crystal, space group, functional, n⊥c (λ = 589 nm), index of refraction for c-polarized light (589 nm)
Na₂SrTe₄U, No. 119, r2SCAN+rVV10 shifted to the HSE06 gap, 2.76, 3.09